First-principles data

* monoclinic Sr2TbPaP4 [P2/m]: r²SCAN+rVV10 electron mass (at 3° from [101]) 0.27 m_e, electron mass (along b) 0.30 m_e, electron mass (at 4° from [10−1]) 1.4 m_e
* rhombohedral Li2HgZnCl6 [R3]: r2SCAN electron mass (in the ab plane) 0.55 m_e, electron mass (along c) 0.51 m_e
* C26H32Cl2MnN4O2 [P-1]: r²SCAN+rVV10 electron mass (at 3° from a) 2.3 m_e, electron mass (at 10° from c) 12 m_e, electron mass (at 9° from the normal to the ac plane) 27 m_e
* orthorhombic (SOF3)(AsF6) [Pnma]: r²SCAN+rVV10 electron mass (along a) 0.96 m_e, electron mass (along b) 1.0 m_e, electron mass (along c) 1.1 m_e
* triclinic (NH4)2TiP4O13 [P-1]: r²SCAN+rVV10 electron mass (along a) 9.2 m_e
* ZnRhF6 [P-31c]: r2SCAN electron mass (in the ab plane) 23 m_e
* orthorhombic NaLiNpO4 [Imma]: r2SCAN electron mass (along b) 2.1 m_e
* monoclinic Cs3Nd2TbTe6 [C2/m]: r²SCAN+rVV10 electron mass (along b) 0.41 m_e, electron mass (along a) 0.42 m_e, electron mass (normal to the ab plane) 0.63 m_e
* triclinic Tl2BiAuCl6 [P1]: r²SCAN+rVV10 electron mass (at 12° from the normal to the ab plane) 0.35 m_e, electron mass (at 6° from a) 0.83 m_e, electron mass (at 5° from the normal to the ac plane) 1.6 m_e
* orthorhombic ZnBeSe2 [Pmn21]: r2SCAN electron mass (along b) 0.21 m_e, electron mass (along a) 0.22 m_e, electron mass (along c) 0.25 m_e
* BaMgB2O5 [C2]: r2SCAN electron mass (at 28° from the normal to the ab plane) 0.46 m_e, electron mass (at 2° from [10−1]) 0.58 m_e, electron mass (along b) 0.59 m_e
* monoclinic C7H5NSSe [P21/c]: r²SCAN+rVV10 electron mass (along b) 1.1 m_e, electron mass (along a) 6.0 m_e